Simulation summary

harmonic phonons in HSE06 (as a correction to r²SCAN's) run on Zn2Sn2As3N (space group C2) finished: ⟨ωph⟩ (HSE06) = 200 cm⁻¹, ZPE (HSE06) = 37.2 meV/atom, wavenumber of the softest cell-doubling phonon with the HSE06 hybrid functional (negative when imaginary) = 53 cm⁻¹, highest HSE06 phonon frequency = 554 cm⁻¹, average Sn force constant calculated with the HSE06 hybrid functional = 202 N/m, average vibrational frequency of Sn (HSE06) = 148 cm⁻¹